First-principles data

cassiterite (tin dioxide), substitutional Ca impurity at the Sn site (Ca_Sn), charge +1, spin 3/2, about Cs symmetry, nucleus: Sn with 6 O at 1.99 to 2.15 Å, 2.15 Å from the atom with the most spin
functional: PBEsol on HSE06 geometries
remark: the ground state is unsure; not a gapped ground state in this method; the isotropic part lacks core polarization
Fermi contact term of the ¹¹⁹Sn hyperfine interaction: 62.0 MHz
¹¹⁹Sn dipolar hyperfine coupling T (A∥ = a_iso + 2T): 1.31 MHz